First-principles data

DFT (r2SCAN) run on tetragonal Ga2MgSc2 (P4/mbm, no. 127) finished: volumetric mass density = 4.24 g/cm3, decomposition energy ΔEd (compound minus competing phases) = -13 meV atom⁻¹, crystal binding energy relative to isolated atoms = 3.66 eV atom⁻¹, DOS at EF = 0.63 per eV per atom
DFT (r2SCAN) run on Mg2InB3 (P-6m2) finished: volumetric mass density = 4.19 g/cm3, crystal binding energy relative to isolated atoms = 4.20 eV atom⁻¹, DOS at EF = 0.257 per eV per atom
DFT-PBEsol run on hexagonal Bi2ReZr6 (P-62m, no. 189) finished: volumetric mass density = 9.62 g/cm3, DOS at EF = 1.10 per eV per atom
rev-vdW-DF2 run on tetradymite-type Bi2TeSe2 finished: volumetric mass density = 7.57 g/cm3, decomposition energy ΔEd (compound minus competing phases) = 37 meV atom⁻¹; vs measured: density 7.94 g/cm³ (skippenite, calculated from X-ray cell)
DFT (r2SCAN) run on rhombohedral PaP2S6 (R-3, no. 148) finished: volumetric mass density = 3.71 g/cm3, decomposition energy ΔEd (compound minus competing phases) = 152 meV atom⁻¹, crystal binding energy relative to isolated atoms = 4.15 eV atom⁻¹
DFT (r2SCAN) run on monoclinic W2BeO7 (C2, no. 5) finished: volumetric mass density = 5.67 g/cm3, crystal binding energy relative to isolated atoms = 6.32 eV atom⁻¹
DFT (r2SCAN) run on ThNbB4 (Cmmm) finished: volumetric mass density = 8.63 g/cm3, crystal binding energy relative to isolated atoms = 6.85 eV atom⁻¹, DOS at EF = 0.264 per eV per atom
r2SCAN+rVV10 run on tetragonal SrSbH (P4/nmm, no. 129) finished: volumetric mass density = 4.59 g/cm3, decomposition energy ΔEd (compound minus competing phases) = 97 meV atom⁻¹, crystal binding energy relative to isolated atoms = 3.04 eV atom⁻¹, DOS at EF = 0.18 per eV per atom